BaVO3 (barium vanadium oxide) (space group #65) was studied in PBEsol+DMFT, where its largest lasting magnetic moment of any d shell in the paramagnetic regime equals 0.452 μ_B, its largest instantaneous d-shell magnetic moment equals 1.594 μ_B and its quasi-particle mass in units of the bare band mass equals 1.687. Within PBEsol+DMFT, LaY2Co2B2O3 (space group #139) is found to have a largest lasting magnetic moment of any d shell in the paramagnetic regime of 0.000 μ_B, a largest instantaneous d-shell magnetic moment of 1.333 μ_B and a quasi-particle mass in units of the bare band mass of 1.095.